F10 Mg3 Sr2 (C2/m) by r2SCAN => number of 2p electrons per fluorine atom in filled states 5.8, DOS-weighted average of E − E_VBM over occupied F 2p states -1.51 eV
Cs2 Sc1 Se4 Y1 (P-3m1) by r²SCAN+rVV10 => number of 5p electrons per cesium atom in filled states 6.0, DOS-weighted average of E − E_VBM over occupied Cs 5p states -8.44 eV, number of 4d electrons per yttrium atom in filled states 1.8, number of 3d electrons per scandium atom in filled states 1.5, number of 4p electrons per selenium atom in filled states 4.9, DOS-weighted average of E − E_VBM over occupied Se 4p states -1.61 eV